Simulation summary

Fe$_5$Ni (space group C2/m), (010)-oriented surface, film thickness 3.6 Å by PBEsol (remark: not the ground state) => surface energy 2.90 J/m²